DFT results

rev-vdW-DF2 predicts that MoOCl₄* + SiH₃* → MoOCl₃* + SiH₃Cl* on Mo(321) (remark: this method missed its lab check; only an estimate, as no saddle converged; further bonds break past the saddle) has a barrier height from the separately adsorbed reactants of 0.66 eV.
PBE0-D3(BJ)//ωB97X-D3(BJ) gives the gas-phase dissociative ionization e⁻ + Ru(allyl)I(CO) → RuI(CO)⁺ + allyl + 2 e⁻ (remark: not checked against measurements) a thermochemical onset at 0 K of 11.31 eV.